Calculated properties

We ran r2SCAN on LaPd4Au in F-43m and found that its CIE L* is 78, its CIELAB a* is -3, its CIE b* is -1 and its C* (CIELAB color) is 3. When Al2La2NiPd3 in P3m1, #156 is calculated with r2SCAN, the CIE L* is 76, the CIELAB a* is -2, the CIE b* is 8 and the C* (CIELAB color) is 8.